DFT results

| Compound | Symmetry | Theory | Remark | Net magnetic moment [μB per atom] |
|---|---|---|---|---|
| Sc6Ru2Al | Immm | r²SCAN | - | 0.00 |
| (C3NSCl3)2(Cl2) | P-1 | r²SCAN+D4 | - | 0.00 |
| SrAs3 | C2/m | r²SCAN+rVV10 | - | 0.00 |
| Cs2KBiF6 | Fm-3m | r²SCAN+rVV10 | - | 0.00 |
| ScP₂ | P2₁/c, monoclinic | r²SCAN | - | 0.00 |
| nickel metaphosphate (NiP₂O₆) | C2, monoclinic | GGA-PBE | - | 0.00 |
| CsNiF₄ | Pbam, orthorhombic | r²SCAN | the magnetic order is undecided | 0.17 |
| Fe₅Nb₂O₁₂ | P1, triclinic | r²SCAN+U | the magnetic order is undecided | 0.00 |
| Li₅FeN₃ | C2/m, monoclinic | r²SCAN | - | 0.00 |
| 2H-tantalum disulfide | - | r²SCAN+rVV10 | - | 0.00 |
| Ag₆Mo₁₀O₃₃ | P1̄, triclinic | r²SCAN+rVV10 | - | 0.00 |
| KCrF₅ | C2/c, monoclinic | r²SCAN+U | - | 0.00 |
| La3B12O2 | I4/mmm | GGA-PBE | - | 0.00 |
| Rb2PdO2 | Immm | GGA-PBE | - | 0.00 |
| Cs₂NiPdF₆ | Fm3̄m, cubic | r²SCAN+U | - | 0.00 |
| Al₃BP₄ | P6₃mc, hexagonal | r²SCAN | - | 0.00 |